First-principles data

At the r²SCAN with HSE06 band edges level, a vanadium-on-tin substitution in TiSn3O8 (#71) (site 2b at 0 0.5 0.5) shows an unpaired electron number in the q = +1 state of 0.00, an unpaired electron number in the q = 0 state of 1 and an unpaired electron number in the q = -1 state of 2.
At the r²SCAN with HSE06 band edges level, Sr on La's site in Sr2LaGaO5 (Fmmm) shows an unpaired electron number in the q = +1 state of 0.00, an unpaired electron number in the q = 0 state of 1 and an unpaired electron number in the q = -1 state of 0.00.
At the r²SCAN with HSE06 band edges level, a fluorine-on-oxygen substitution (F(O)) in HoAl3(BO3)4 (#155) (site 9e at 0.85 0 0.5) shows an unpaired electron number in the q = +1 state of 0.00, an unpaired electron number in the q = 0 state of 1 and an unpaired electron number in the q = -1 state of 0.00.
At the r²SCAN+rVV10 with HSE06 band edges level, a cobalt-on-zinc substitution (Co(Zn)) in HgZnTe2 (#115) shows an unpaired electron number in the q = 0 state of 3 and an unpaired electron number in the q = -1 state of 2.